DFT results

With r²SCAN, we obtain for Na2BeF4 (P2_1/c, monoclinic) (remark: without LO-TO splitting) a top optical phonon of 917 cm⁻¹.

With HSE, we obtain for LaAcO3 (P3m1, trigonal) a calculated least direct gap of 5.37 eV, a calculated band gap with spin-orbit coupling of 5.06 eV, a density of 7.95 g/cm³ and an energy above competing phases of 21 meV/atom.